PdZn intermetallic (R$\bar{3}$m), (11$\bar{2}$0) facet, d$_{slab}$ = 5.7 Å | PBEsol | D(E) averaged from about 0.2 eV below to about 0.2 eV above E$_F$: 0.454 states/eV per atom
(0001)-oriented omega-phase titanium surface, d$_{slab}$ = 3.7 Å | PBEsol | D(E) averaged from about 0.2 eV below to about 0.2 eV above E$_F$: 1.995 states/eV per atom
rock-salt InN (Fm-3m), (001) surface, 18.6 Å film | PBEsol | D(E) averaged from about 0.2 eV below to about 0.2 eV above E$_F$: 0.151 states/eV per atom
(110)-oriented Hf$_2$CN surface (P4/mmm), d$_{slab}$ = 4.5 Å | PBEsol | D(E) averaged from about 0.2 eV below to about 0.2 eV above E$_F$: 0.272 states/eV per atom
barium iridium oxide Ba$_2$IrO$_4$ (I4/mmm), (001) facet, d$_{slab}$ = 19.6 Å | r2SCAN | D(E) averaged from about 0.2 eV below to about 0.2 eV above E$_F$: 0.468 states/eV per atom
C40 NbSi2 (P6422), (0001) surface, 17.5 Å film | revPBE | D(E) averaged from about 0.2 eV below to about 0.2 eV above E$_F$: 0.602 states/eV per atom
nickel (Ni), (001) facet, d$_{slab}$ = 10.4 Å | WC | D(E) averaged from about 0.2 eV below to about 0.2 eV above E$_F$: 1.633 states/eV per atom | spin polarization ratio near the Fermi energy: -78.96 % | largest atomic spin magnetic moment: 0.742 Bohr magnetons
Na$_2$HgSn intermetallic (F$\bar{4}$3m) | PBEsol | D(E) averaged from about 0.2 eV below to about 0.2 eV above E$_F$: 0.156 states/eV per atom | ⟨v$_F$⟩: 8.092 10⁵ m/s